DFT results

| Crystal | Symmetry | Case | Theory | Result |
|---|---|---|---|---|
| CsRb4K3F8 | R-3m, No. 166 | - | r2SCAN | average volume of cesium atoms by Bader partitioning 33.4 Å^3; average volume of rubidium atoms by Bader partitioning 26.2 Å^3; average volume of potassium atoms by Bader partitioning 20.6 Å^3; average volume of fluorine atoms by Bader partitioning 18.4 Å^3 |
| Mg(XeF2)2(AsF6)2 | Pbam, No. 55 | - | HSE06 | calculated smallest direct band-gap energy E_g,dir 5.19 eV; calculated SOC-corrected band gap 4.97 eV; calculated minimum vertical band gap in the presence of SOC 4.97 eV |
| ZrNbCo | Fddd | - | r2SCAN | density of states at the Fermi level 0.97 per eV per atom |
| La3NbPd12 | P4/mmm | - | r2SCAN | E_form -0.7 eV/atom |
| Sr2AgCuS2F2 | P-4m2 | - | r2SCAN | energy separation ΔE to the next valence band 0.00 eV |
| orthorhombic BaSi2O5 | - | - | r2SCAN | second-order elastic constant C11 106 GPa; second-order elastic constant C12 36.3 GPa; second-order elastic constant C13 39.8 GPa; second-order elastic constant C22 144 GPa; second-order elastic constant C23 20.9 GPa; second-order elastic constant C33 86.3 GPa |
| CaAg2Bi2 | Cmcm, No. 63 | - | r2SCAN+rVV10 | L* 74; redness (a*) 11; CIELAB b* 5; chroma C* 12 |
| Ca2HoUO6 | R3, No. 146 | - | r2SCAN+U | n-type DOS effective mass 7.4 m_e; N_C (300 K) 5.1e+20 cm⁻³; energy distance to the next-lowest conduction band with the same spin orientation 0.00 eV; energy separation to the opposite-spin conduction band minimum 0.20 eV; hole density-of-states effective mass 37 m_e; effective density of states in the valence band at 300 K 5.8e+21 cm⁻³ |
| RaSrMgP2 | Cmc2_1, No. 36 | - | r2SCAN+rVV10 | effective mass of holes in the c direction 0.39 m_e; m*_h,a 0.96 m_e; hole effective mass along b 1.3 m_e |
| Ca2HfTaP4 | P2/m, No. 10 | - | r2SCAN | V_zz(Hf) -8.32 ×10²¹ V/m²; EFG asymmetry parameter η at the Hf site 0.56; Hf quadrupolar coupling magnitude 678 MHz; maximum hafnium nuclear quadrupole resonance (NQR) frequency 140 MHz; V_zz(Ta) -9.63 ×10²¹ V/m²; EFG asymmetry parameter η at the Ta site 0.71 |
| Mn2Pd6Sn | P-1, No. 2 | 119Sn Mössbauer spectrum | r2SCAN | isomer shift at Sn nuclei (CaSnO3 or SnO2 standard) 1.44 mm/s; ΔE_Q(Sn) 0.34 mm/s; V_zz(Sn) -3.94 ×10²¹ V/m²; EFG asymmetry parameter η at the Sn site 0.54 |
| C12H32N2O20P4Sn6 | P-1 | - | r2SCAN+rVV10 | effective mass of electrons at an angle of 2° to the crystallographic a axis 0.85 m_e; electron effective mass at 2° from the normal to the ac plane 6.9 m_e; electron effective mass perpendicular to the ab plane 8.7 m_e |